DFT results

| Formula | Symmetry | System | Theory | Remark | Result |
|---|---|---|---|---|---|
| V_O near the a-Al2O3/a-In3GaZn2O8 interface | - | 2.6 Å into the amorphous In3GaZn2O8 from interface 1, total charge +2, reaction: among the atoms of H in the O vacancy + H on a nearby anion, a step that breaks In-H, Zn-H and O-H and forms In-H and O-H | r2SCAN + harmonic transition-state theory | one path at one site in one model; a more direct path may be much lower; only H's modes are counted; no tunnelling; not checked against measurements | ratio of forward rate constants for H and D, kf(H)/kf(D), at 125 °C 2.0; ratio of forward rate constants for H and D, kf(H)/kf(D), at 400 °C 1.5; reverse H/D kinetic isotope effect at 125 °C 2.0; reverse H/D kinetic isotope effect at 400 °C 1.5 |
| a-Ta2O5 with an OH site density of 4.7 sites/nm² | - | reaction C5H7O2* + H* → Hacac at a full inhibitor layer of acetylacetone (enol) (bound by Hacac + OH* → C5H7O2* + H2O; 3.1 per nm²), slab cell with a surface area of 1.27 nm² | transition-state theory on r2SCAN+rVV10 | this method missed its lab check on layers' densities and losses; a higher saddle may lie on the way; one patch of a glass that a learned potential made; other bonds change too; the loss may only thin the layer; the slab has a lower form | log10 of the net rate per site in s⁻¹ at 150 °C, ignoring competing reactions -0.5; log10 of the net rate per site in s⁻¹ at 250 °C, ignoring competing reactions 2.2; log10 of the net rate per site in s⁻¹ at 350 °C, ignoring competing reactions 4.1; log10 of the net rate per site in s⁻¹ at 450 °C, ignoring competing reactions 5.4 |
| wurtzite-type GaN with Sc substituting 33.3% of the cations in c-axis-oriented columns | - | fully relaxed Ga32Sc16N48 supercell, single-domain | r2SCAN+rVV10 | not checked against measurements | piezoelectric tensor component e33 1.59 C m⁻²; piezoelectric tensor component e31 -0.52 C m⁻²; piezoelectric tensor component e15 -0.28 C m⁻²; substrate-clamped piezoelectric coefficient (e31,f) -1.29 C m⁻² |
| product complex of the gas-phase protolysis CoCp2 + HI → CoCpI + CpH | - | total electron spin 1/2 | ωB97M-V//ωB97X-D3(BJ) | not checked against measurements | ΔH_298 with respect to the isolated reactants -43.9 kJ/mol |
| the gas-phase reaction Al(CH3)F2 → Al(CH3)F + F | - | - | ωB97M-V//PBE0-D3(BJ) | not checked against measurements | heat of reaction, ΔH, at 298 K 662.8 kJ/mol |
| ferroelectric lithium niobate | - | La replacing Li (La_Li) | r2SCAN with HSE06 band edges | less sure for a partly filled d or f shell; the carriers may be the host's own; a charge may not be stable; the host's gap is unsure | charge-state transition level (3+/2+) referenced to the VBM 0.73 eV; charge-state transition level (3+/2+) under the CBM 4.30 eV |
| cleavage of adsorbed SiH3Br into adsorbed SiH2Br and one H adatom on the Si-terminated (021) face of TiSi2 in the C49 structure (lattice constants ordered a < c < b) | - | - | optB88-vdW//rev-vdW-DF2 | not checked against measurements | ΔEr (each adsorbed species calculated separately) -1.05 eV |
| OH adsorbed on bare monoclinic HfO2(001) | - | coverage 0.95 per nm², intact | r2SCAN+rVV10 | the surface is metastable, as it has a lower form; a bond of the surface opens | surface preparation energy (distortion to the adsorption geometry) 3.06 eV; ΔE_def of the adsorbate 0.01 eV; interaction energy between the deformed adsorbate and the deformed surface -5.86 eV; non-local dispersion part of the adsorption energy -0.15 eV; ΔZPE of adsorption 0.14 eV; highest harmonic wavenumber of the adsorbate 3798 cm⁻¹ |
| amorphous In-Ga-Zn-O (In:Ga:Zn = 3:1:1) | - | O atom (bonded to 2 In and 2 Zn; 3.15 Å from the defect) at interstitial H (charge -1; as H on metal; nearest metals Zn at 1.6 Å, Zn at 1.7 Å, In at 2.6 Å, In at 2.7 Å and In at 3.5 Å) | r²SCAN | not checked against measurements; a learned potential made the glass; usually not the lowest form at this charge; includes a lasting rearrangement of the glass; without the cell's charged background, about 0.2 eV higher per unit of positive charge; with the core hole its sign may differ | initial-state ΔBE(O 1s) vs. the O mean in the defect-free film 0.26 eV; O 1s BE shift (initial state only, same atom, defective minus pristine) 0.20 eV |
| alpha-quartz silica | P3_221 | C replacing O next to F at an interstitial site (C_O–F_i), charge 0, spin 1/2, about C1 symmetry, nucleus: O with 2 Si at 1.61 Å, 2.77 Å from the atom with the most spin | HSE | - | ¹⁷O HFC principal value Aii (lowest in magnitude) -3.83 MHz; intermediate-magnitude principal value of the ¹⁷O hyperfine tensor -3.97 MHz; oxygen-17 hyperfine interaction tensor eigenvalue farthest from zero -12.1 MHz; core spin-polarisation contribution to A_iso(¹⁷O) 1.91 MHz |
| GaN | P63mc | interstitial H at the threading mixed (a+c) dislocation, Burgers vector 1/3⟨11-23⟩, line along [0001], glide plane (1-100), lowest core structure found, one defect per 10.4 Å of line | HSE06 on r2SCAN geometries | not checked against measurements | thermodynamically stable defect charge state at the core, midgap Fermi level 1 e; thermodynamically stable defect charge state in bulk, midgap Fermi level 1 e; core-site defect level (+1/-1) above bulk Ev 2.20 eV; bulk defect level (+1/-1) above Ev 2.83 eV |
| 4H-silicon carbide | - | F replacing C next to Ga replacing Si (F_C–Ga_Si), 4H polytype, charge 0, Cs symmetry, atom: the defect's F, with 1 Si and 1 Ga as neighbours | r²SCAN | - | Si–F–Ga bond angle 145 degrees |
| splitting of SiH2CH3* into CH3* and SiH2* on the scandium/silicon-terminated (010) face of ScSi (c the shortest axis, b the longest) | - | - | harmonic transition-state theory on RPBE//rev-vdW-DF2 | the program warned about an electronic state | log10 of the forward rate constant in s⁻¹ at 200 °C 2.2; log10 of the forward rate constant in s⁻¹ at 300 °C 3.8; log10 of the forward rate constant in s⁻¹ at 400 °C 5.0; lg(k_rev/s⁻¹) at 300 °C, site-normalised, unit coverages 5.3 |
| vacant O site with 2 N occupying 2 adjacent O sites, near the amorphous Al2O3/amorphous InGaZn4O7 interface | - | in the amorphous Al2O3, 0.2 Å away from interface 1 | HISS | one site in one model; the glass itself may hold the carrier; includes a wider rearrangement of the stack; the same calculation in HSE06 missed its lab check | thermodynamic transition level ε(+2/0) relative to the valence band maximum of amorphous InGaZn4O7 2.45 eV |
| MoO2Br2 + Zn(C2H5)2 → MoO2(C2H5)Br + Zn(C2H5)Br ligand-exchange transition state in the gas phase | - | along the singlet reaction coordinate | ωB97X-D3(BJ) | - | incipient Zn–Br bond distance 3.01 Å; Zn–Br Mayer bond order (forming bond) 0.06 |
| gas-phase fragmentation [W(CO)3(PH3)]⁺ → [W(CO)2(PH3)]⁺ + CO | - | - | ωB97M-V//ωB97X-D3(BJ) | not checked against measurements; far from the other functionals; a ground state's spin is unsure | E_diss at 0 K 1.89 eV |
| amorphous Si2N2O functionalized with NH2 at 1.7/nm², OH at 3.4/nm² and NH at 3.4/nm² | - | HfCl4 adsorbed, 1.18 nm² periodic slab, gas held at 10 Pa | transition-state theory on HSE06-D3(BJ)//r2SCAN+rVV10 | not checked against measurements; includes a surface proton's move; one patch of a glass that a learned potential made; the slab has a lower form | base-10 logarithm of the equilibrium fractional coverage of the intact adsorbate at 250 °C, without reactions 0.0 |
| dissociative attachment process e + SiF2BrI → F⁻ + SiFBrI in the gas phase | - | - | ωB97M-V//ωB97X-D3(BJ) | not checked against measurements | 0 K thermochemical threshold energy 3.22 eV |
| the reaction SiF(CH3)2* → SiFCH3* + CH3* on Ir(111) | - | - | rev-vdW-DF2 | - | d(Si–C) at the transition state for the bond being cleaved 2.01 Å; magnitude of the TS imaginary frequency with the slab atoms held fixed 90 cm⁻¹; net Bader charge of the adsorbate at the transition state 0.54 e; zero-point energy contribution to the forward activation barrier -0.02 eV |
| amorphous In-Ga oxide (In:Ga = 1:5) | - | Ga atom (bonded to 6 O; 3.35 Å from the defect) at interstitial H (charge +1; as a hydroxyl; nearest metals In at 2.4 Å, Ga at 2.5 Å, In at 2.6 Å, Ga at 3.0 Å and Ga at 3.4 Å) | HSE06 on r2SCAN geometries | such values missed their lab check; a learned potential made the glass | ⁷¹Ga NMR quadrupolar coupling parameter C_Q -11.2 MHz |
| interstitial O in amorphous In-Ga-Zn oxide (In:Ga:Zn = 10:1:1) | - | charge -2, as an oxide ion, with O bonded to Zn at 2.03 Å, In at 2.17 Å, In at 2.35 Å, In at 2.38 Å | r²SCAN | a learned potential made the glass | highest local vibrational mode frequency of the defect (harmonic, frozen host) 436 cm⁻¹; net atomic charge of that O from Bader analysis -1.30 e |
| the reaction HCO* → CH* + O* on Al-terminated Al3Ta(110) | - | - | harmonic transition-state theory on rev-vdW-DF2 | this method missed its lab check on barriers | log10 of the forward rate constant in s⁻¹ at 200 °C 12.5; log10 of the forward rate constant in s⁻¹ at 300 °C 12.6; log10 of the forward rate constant in s⁻¹ at 400 °C 12.7; lg(k_rev/s⁻¹) at 300 °C, site-normalised, unit coverages -2.1 |
| amorphous InGaZnO4 | - | O atom (bonded to 2 In, 1 Ga and 1 Zn; 3.33 Å from the defect) at interstitial H (charge -1; as a hydroxyl; nearest metals Zn at 2.3 Å, Ga at 2.4 Å, Zn at 2.6 Å, Ga at 2.7 Å and Zn at 2.7 Å) | LAK on r2SCAN geometries | such values missed their lab check; a learned potential made the glass; the structure isn't a minimum in HSE06; it may ionize in a larger cell; metals trap two of the electrons, and in HSE06 such forms are almost never as stable as charge +1; includes a lasting rearrangement of the glass; the sign means little, as η is near 1 | ¹⁷O QCC (C_Q) -2.40 MHz |
| amorphous Ga-Zn mixed oxide with a molar Ga-to-Zn ratio of 5:1 | - | O atom (bonded to 3 Ga; 3.21 Å from the defect) at an O vacancy (charge 0; the missing O was bonded to 3 Ga; nearest metals Ga at 1.6 Å, Ga at 1.6 Å, Ga at 2.3 Å, Ga at 3.3 Å and Ga at 3.7 Å) | r²SCAN | such values missed their lab check; a learned potential made the glass | ¹⁷O QCC (C_Q) 4.40 MHz; EFG asymmetry parameter η 0.28 |
| elementary step CH3CH(CH2)NC* + * → CH3C(CH2)NC* + H* on Ni(111) | - | - | harmonic transition-state theory on RPBE//rev-vdW-DF2 | - | log10 of the forward rate constant in s⁻¹ at 200 °C 5.1; log10 of the forward rate constant in s⁻¹ at 300 °C 6.4; log10 of the forward rate constant in s⁻¹ at 400 °C 7.3; lg(k_rev/s⁻¹) at 300 °C, site-normalised, unit coverages 5.8 |
| SiH3SiH* on the Si-terminated hexagonal MoSi2(10-11) surface | - | - | rev-vdW-DF2 | this method missed its lab check; the surface itself rearranges; some starts fell apart, so it may be short-lived | ΔEf [SiH4(g)/H2(g) reference] -1.24 eV |
| acetic acid adsorbed on Si0.5Ge0.5(100)-(2×1), with one H on each dimer atom | - | non-dissociative adsorption, θ = 0.82 nm⁻² | ωB97M-V//r2SCAN+rVV10 | not checked against measurements; one random arrangement of the alloy; at best metastable, as a reacted form is lower in r2SCAN+rVV10 | adsorption energy, defined as E(adsorbate/surface) − E(surface) − E(free adsorbate) -0.44 eV |
| a-Al2O3 with an OH site density of 7.2 sites/nm² | - | reaction O-[C3H9Si]* + Mo(NtBu)2(NMe2)2 → O-Mo(NtBu)2(NMe2)* + [C3H9Si]NMe2 (Mo(NtBu)2(NMe2)2 = bis(tert-butylimido)bis(dimethylamido)molybdenum) at a full inhibitor layer of (dimethylamino)trimethylsilane (bound by SiMe3(NMe2) + H* → SiC3H9* + C2H7N; 2.7 per nm²), 1.11 nm² periodic slab, gas held at 10 Pa | transition-state theory on optB88-vdW//r2SCAN+rVV10 | not checked against measurements; one patch of a glass that a learned potential made; the slab has a lower form; with estimated vibrations | log10 of the backward rate constant (s⁻¹) at 250 °C 4.2; base-10 logarithm of the reactive sticking coefficient, 250 °C -20.7 |
| otherwise unpassivated AlN(10-10) surface | - | reaction C2H5* + H* → C2H6(g) (recombinative desorption) at two bonded surface atoms (Al-C2H5 and N-H), lateral cell area of 1.23 nm² | transition-state theory on HSE06-D3(BJ)//r2SCAN+rVV10 | r2SCAN+rVV10 missed its lab check on barriers | base-10 logarithm of the barrier-crossing rate constant in s⁻¹ at 1100 °C 6.7; base-10 logarithm of the barrier-crossing rate constant in s⁻¹ at 1350 °C 7.7; base-10 logarithm of the barrier-crossing rate constant in s⁻¹ at 1600 °C 8.5 |
| single Ir atom adsorbed on Cu(100) at a biaxial strain of −3% | - | - | transition-state theory on PBEsol with r2SCAN+rVV10's prefactor | not checked against measurements | per-path rate constant for hopping in the lowest-barrier direction at 25 °C 2.6e-06 s⁻¹; per-path rate constant for hopping in the lowest-barrier direction at 100 °C 0.011 s⁻¹; per-path rate constant for hopping in the lowest-barrier direction at 250 °C 150 s⁻¹; per-path rate constant for hopping in the lowest-barrier direction at 400 °C 30000 s⁻¹ |
| Heusler SnPt2Sc | - | DFT-r2SCAN optimised crystal structure | PBEsol + Boltzmann transport with a constant mean free path | not checked against measurements; the lattice has imaginary phonons at 295 K in one or more functionals | [ρ(B) − ρ(0)]/ρ(0) (orbital, B ⊥ J, mean of three axes, Bλ = 100 T nm) 1.6 %; [ρ(B) − ρ(0)]/ρ(0) (orbital, B ⊥ J, mean of three axes, Bλ = 1000 T nm) 46 %; orbital magnetoresistance with field parallel to current (average of three axes, B times mean free path = 100 T nm) 0.93 %; orbital magnetoresistance with field parallel to current (average of three axes, B times mean free path = 1000 T nm) 20 % |
| appearance of H⁺ from gaseous ZrH2F2 under electron impact (co-products: ZrHF2 + 2 e⁻) | - | - | PBE0-D3(BJ)//ωB97X-D3(BJ) | not checked against measurements | 0 K thermochemical threshold energy 16.65 eV |